DFT results

With r2SCAN, we obtain for a (0001)-oriented Sc3ZrO surface (R3m, no. 160) a surface energy of 1.53 J/m².

Calculations on a (100)-oriented cubic Laves phase GdNi2 surface with r2SCAN yield a surface energy of 1.51 J/m².

Calculations on a (201)-oriented CaRh2O4 surface (Pnma, no. 62) with r2SCAN yield a surface energy of 1.87 J/m².

Calculations on a (0001)-oriented ScCu3Al2 surface (P63/mmc, no. 194) with r2SCAN yield a surface energy of 1.69 J/m².

Calculations on the (11-20) surface of Zr5In3C (P63/mcm) with r2SCAN yield a surface energy of 1.56 J/m².

With r2SCAN, we obtain for a (210)-oriented SrPdPb surface (Pnma, no. 62) a surface energy of 0.65 J/m².

With r2SCAN, we obtain for a (301)-oriented olivine LiScGeO4 surface a surface energy of 1.23 J/m².

With r2SCAN, we obtain for the (10-1) surface of Nd4Rh2Hg5 (P2/m) a surface energy of 0.80 J/m².

With r2SCAN+rVV10, we obtain for a (21-30)-oriented TaAl5 surface (P6322, no. 182) a surface energy of 1.64 J/m².

Calculations on a (112)-oriented Cs2In7Sb surface (P-4m2, no. 115) with r2SCAN yield a surface energy of 0.36 J/m².

With r2SCAN, we obtain for a (101)-oriented La2IrCu surface (P21/m, no. 11) a surface energy of 0.85 J/m².

Calculations on a (0001)-oriented Sc7P3 surface (P63mc, no. 186) with r2SCAN+rVV10 yield a surface energy of 1.50 J/m².